Task: estimate the DFT-r2SCAN result for Mn$_2$PtAl (space group P6$_3$/mmc, hexagonal).
Answer: maximum local moment m$_{max}$ 3.94 μ_B, J$_s$ 0.94 T, absolute DOS spin polarization at E$_F$ 13 % and energy change from FM to the most stable non-FM ordering -132 meV per magnetic atom

Q: What does the RPA on a reaction (on r2SCAN's orbitals, with some energies from r2SCAN) give for cubic K$_2$SiH$_6$ (reaction: emptying_H2) (remark: with the correction of another form of a product)?
A: The mean ΔE$_{RPA}$ for complete H$_2$ loss is 0.63 eV per molecule.

Q: What does derived from DFT (r2SCAN) give for Li$_4$ZrO$_3$(O$_2$) (space group C2/m, monoclinic) (start: r²SCAN)?
A: The energy gap E$_g$ of the r²SCAN calculation used as input to G₀W₀ is 3.32 eV.

Q: What does PET-MAD, harmonic, on a structure that the potential relaxed and DFT didn't give for Mg$_3$Sb$_2$As$_4$ (space group Cm, monoclinic)?
A: The minimum optical mode frequency at Γ from a machine-learning force field (MLFF, imaginary modes negative) is 8 cm-1, the ω$_{max}$(Γ) (MLIP, no LO-TO splitting) is 312 cm-1, the lowest vibrational wavenumber among modes that double the unit cell (machine-learned force field, negative when imaginary) is 3 cm-1, the wavenumber of the largest imaginary mode from a machine-learned force field (written as negative, 0 if absent) is 0 cm-1, the MLIP maximum phonon frequency is 363 cm-1 and the first moment of the normalised phonon DOS from a machine-learned potential is 161 cm-1.

Task: estimate the r2SCAN+rVV10 result for MgZn$_2$Be$_2$Te$_5$ (space group Pc, monoclinic).
Answer: ΔE$_f$ -0.6 eV atom⁻¹

Task: estimate the DFT-r2SCAN result for ClF$_5$ (space group I4, tetragonal).
Answer: V/N 15 Å3/atom

Q: What does r2SCAN+rVV10 give for CaCd$_7$Al$_8$As$_8$S$_8$ (space group R3m, rhombohedral)?
A: The theoretical energy band gap is 1.3 eV.

Q: What does vdW-DF-cx give for HP3-SiS$_2$?
A: The theoretical direct gap E$_g$^dir is 2.95 eV.

Q: What does r2SCAN+U give for CuNi2CrO6 (space group P21/m)?
A: The decomposition energy (negative if stable) is 50 meV atom⁻¹ and the density of states at the Fermi level is 0.10 per eV per atom.

Task: estimate the r2SCAN+U result for CuNi$_2$PtO$_5$ (space group C2/m, monoclinic).
Answer: V/N 11 Å3/atom

Q: What does DFT-r2SCAN give for the (210) Fe$_{11}$Co$_2$Pt$_3$ surface (space group Pm-3m, cubic)?
A: The E$_{surf}$ is 2.4 J/m^2.

Q: What does DFT-r2SCAN give for the (100) Ta$_3$Ni$_4$Sn$_4$ surface (space group I-42m, tetragonal) (non-spin-polarized)?
A: The E$_{surf}$ is 1.8 J/m^2.